{"compound": "RhMgSi", "space_group": "P-62m, No. 189", "method": "HSE", "calculated band gap [eV]": 0.00}